Calculated properties

Crystal	Case	Method	Remark	Result
elementary step BCl2* + * → BCl* + Cl* on Ni(111)	-	optB88-vdW//rev-vdW-DF2	the same calculation in rev-vdW-DF2 missed its lab check	activation energy from the adsorbed reactant 0.11 eV
amorphous HfO2 with 6.7×10¹⁴ OH/cm²	reaction Hf(NMe2)4 → HfC8H24N4(H)* (in which the surface's O-H bond parts, with what it took from the surface in brackets; Hf(NMe2)4 = tetrakis(dimethylamido)hafnium) at a full inhibitor layer of bis(dimethylamino)dimethylsilane (bound by SiMe2(NMe2)2 + H* → SiC4H12N* + C2H7N; 1.7 per nm²), less one molecule per cell,, surface cell area 1.19 nm²	r2SCAN+rVV10	one patch of a glass that a learned potential made; other bonds change too	reacting N–H bond distance at the saddle point 1.29 Å; reacting O–H bond distance at the saddle point 1.21 Å
Ru (0001), bare	reaction [C6H17N2Si]* + Ti(NMe2)4 → NMe2* + [C6H17N2Si]Ti(NMe2)3* (Ti(NMe2)4 = tetrakis(dimethylamido)titanium) at a full inhibitor layer of bis(dimethylamino)dimethylsilane (bound by SiMe2(NMe2)2 → SiC6H17N2* + ½ H2; 1.9 per nm²), at a gas pressure of 10 Pa, in a 1.57 nm² simulation cell	transition-state theory on rev-vdW-DF2//r2SCAN+rVV10	not checked against measurements; from a constrained structure, not a true saddle; with estimated vibrations	log k (base 10, k in s⁻¹) for the surface reaction from the adsorbed state at 250 °C -21.0
gas-phase reaction Ga(dmamp) → Ga + dmamp	dmamp: 1-dimethylamino-2-methyl-2-propoxo	PBE0-D3(BJ)	-	initial-state Ga-O bond length for the ligand that is lost 1.853 Å; initial-state Ga-N bond length for the ligand that is lost 2.421 Å; Σ(Wiberg-Mayer bond orders) to the leaving ligand 1.15; net Bader charge on the leaving group in the reactant -0.65 e; D_e (frozen fragment geometries) 453 kJ mol⁻¹
amorphous In-Ga oxide (In:Ga = 2:1)	Ga atom (bonded to 5 O; 3.74 Å from the defect) at an O vacancy holding two H (charge +2; as one H on metal and a hydroxyl; the missing O was bonded to 3 In and 1 Ga; nearest metals In at 2.1 Å, Ga at 2.1 Å, In at 2.4 Å, In at 2.6 Å and In at 3.3 Å)	HSE06 on r2SCAN geometries	such values missed their lab check; a learned potential made the glass	⁷¹Ga quadrupole coupling constant (C_Q) -14.6 MHz
non-crystalline Si3N4 with 4.3 surface NH2 and 4.3 surface NH per square nanometer	reaction CF3COOH → O2CCF3* + H* (opening one of the surface's Si-N bonds), surface cell area 1.16 nm²	rev-vdW-DF2//r2SCAN+rVV10	r2SCAN+rVV10 missed its lab check on barriers; its edge-sharing tetrahedra may be unusually reactive; one patch of a glass that a learned potential made; the slab has a lower form	energy barrier with respect to the adsorbed state 0.01 eV; apparent barrier (transition state vs. separated reactants) -0.84 eV; largest barrier from a minimum on the path itself 0.45 eV
wurtzite Al0.67Sc0.33N doped with Ti (12.5% of cation sites), charge-compensated by cation vacancies (4.17% of cation sites)	fully relaxed, single Al24Sc16Ti6N48 SQS	r2SCAN+rVV10	-	mass density ρ 3.475 g/cc; effective IR-active phonon frequency for E ⊥ c 600 cm-1; effective polar phonon frequency along c 392 cm-1
bare (111)-oriented rhodium surface	Cl atom (bonded to 3 Rh of the surface) of the adsorbed product of the step HfCl4 → HfCl3* + Cl*, surface coverage 1.01 nm⁻²	r2SCAN+rVV10	the product may have lower forms	shortest Cl–Rh_surf bond distance 2.43 Å; largest Cl(adsorbate)–Rh(surface) bond distance 2.44 Å; Δz above the uppermost heavy atom of the adsorbate-free surface 1.9 Å
gas-phase reaction CH3CH(OH)CH2NCH2 → CH2CHCH2NCH2 + H2O	-	ωB97M(2)//PBE0-D3(BJ)	not checked against measurements	molar enthalpy of reaction at 298 K 71.2 kJ mol⁻¹
splitting of an adsorbed O2 molecule into 2 O adatoms on O-precovered Ir(111), initial O coverage 5.8 nm⁻²	supercell area of 1.03 nm²	harmonic transition-state theory on rev-vdW-DF2	this method missed its lab check on clean surfaces' barriers	log₁₀ of the forward rate constant k_f (s⁻¹) at 200 °C 11.1; log₁₀ of the forward rate constant k_f (s⁻¹) at 300 °C 11.4; log₁₀ of the forward rate constant k_f (s⁻¹) at 400 °C 11.7; 300 °C reverse rate constant per site at unit coverages, log10(k/s⁻¹) -3.8
layered h-GaN (constrained flat) with 50% Sc on the cation sublattice and the dopants restricted to every other c-plane	Ga24Sc24N48 supercell, zero stress	DFT-PBEsol	not checked against measurements	energy difference from the wurtzite phase, E − E_wurtzite 88.0 meV per formula unit
sapphire (Al2O3)	Cu interstitial defect, charge +2, spin 1/2, about Ci symmetry, nucleus: O with 4 Al at 1.89 to 2.08 Å and 1 Cu at 2.06 Å, 2.06 Å from the atom with the most spin, mean of 2 alike	DFT-HSE06	-	¹⁷O isotropic hyperfine coupling constant 4.07 MHz; axial component of the ¹⁷O hyperfine tensor, (A∥ − A_iso)/2 -0.61 MHz; ¹⁷O quadrupolar coupling constant C_Q 2.04 MHz; quadrupole asymmetry parameter 0.62; Voronoi atomic spin population ρ -0.005 electrons; integrated p spin density inside the atomic PAW sphere -0.003 electrons
amorphous In-Ga-Zn oxide (In:Ga:Zn = 3:1:1)	O atom (bonded to 3 In and 1 Ga; 3.68 Å from the defect) at interstitial H (charge -1; as H on metal; nearest metals In at 1.8 Å, Ga at 1.8 Å, In at 3.1 Å, Ga at 3.1 Å and In at 3.4 Å)	LAK on r2SCAN geometries	such values missed their lab check; a learned potential made the glass; usually not the lowest form at this charge; the sign means little, as η is near 1	¹⁷O quadrupole coupling constant (C_Q) -2.37 MHz
the gas-phase dissociation GaMe2Br → GaMeBr + CH3	-	CCSD(T)//ωB97X-D3(BJ)	not checked against measurements	0 K bond dissociation energy 3.21 eV
AlCl3 on fluorinated TiO2(101) (anatase) carrying 5.2 terminal F and 5.2 bridging F per square nanometre	intact molecule, surface coverage 0.86 nm^-2	RPA+rSE@PBEsol//r2SCAN+rVV10	not checked against measurements; counts from the monomer, though the vapour can be largely dimers	adsorption energy (negative if bound) -1.02 eV
Nb on Mo's site beside an adatom of H in free-standing monolayer 2H-MoS2	-	DFT-HSE06	-	most stable charge state for E_F at midgap 0.00 e; unique stable charge state 0.00 e